First-principles data

Task: estimate the r2SCAN+rVV10 result for ReK2Br5Cl in #107.
Answer: formation energy from the elements -1.25 eV/atom

Task: estimate the r²SCAN result for Zr4C2SbTe in #187.
Answer: formation energy from the elements -0.97 eV/atom

Q: What does r²SCAN give for Al2ZnMn in #119?
A: The formation energy from the elements is -0.22 eV/atom.

Task: estimate the r²SCAN result for Pd13Zn3 in Amm2.
Answer: formation energy from the elements -0.26 eV/atom

Q: What does r2SCAN+rVV10 give for CdTlKCl6 in #149?
A: The formation energy from the elements is -1.42 eV/atom.

Task: estimate the r²SCAN result for Cr2WNb in #225.
Answer: formation energy from the elements 0.14 eV/atom

Task: estimate the r²SCAN result for GaNi2Ge2 in #59.
Answer: formation energy from the elements -0.18 eV/atom

Q: What does r²SCAN give for SnZn4Pt3Sr2 in #115?
A: The formation energy from the elements is -0.67 eV/atom.

Q: What does r²SCAN give for KAsIF3 in P-1?
A: The formation energy from the elements is -2.12 eV/atom.

Q: What does r²SCAN give for NiCaGe2 in #63?
A: The formation energy from the elements is -0.57 eV/atom.

Task: estimate the r²SCAN result for Al7Cu2Ce2La in #166.
Answer: formation energy from the elements -0.51 eV/atom

Task: estimate the r²SCAN result for Ca3Mg2Pt3 in P63/mcm.
Answer: formation energy from the elements -0.82 eV/atom

Q: What does r²SCAN give for Al3CoTi3Ge2 in #189?
A: The formation energy from the elements is -0.53 eV/atom.

Q: What does r2SCAN+rVV10 give for PdKSb2 in #160?
A: The formation energy from the elements is -0.45 eV/atom.

Q: What does r²SCAN give for In5FeCa in #123?
A: The formation energy from the elements is -0.20 eV/atom.

Task: estimate the r²SCAN result for In4BiLiS8 in #160.
Answer: formation energy from the elements -0.79 eV/atom